DFT results

PBEsol (partly with r²SCAN force constants) + T-matrix and Boltzmann transport predicts that In on C's site in 4H-SiC (P63mc) (4H polytype, hexagonal (h) C site, charge +1, 2 unpaired electrons, no free-carrier scattering, 1e20 defects/cm³, 300 K, relaxation-time approximation) (remark: the same calculation in r2SCAN missed its lab check on dopants that give free carriers; the defect's scattering is probably a little low; leaves out scattering by the defect's spin or reorientation; from a small supercell, whose images affect the defect strongly; sensitive to a small gap between the defect's levels) has a phonon frequency at 50% cumulative lattice thermal conductivity of 3.7 THz and a phonon mean-free-path threshold below which 50% of heat conduction occurs of 210 nm.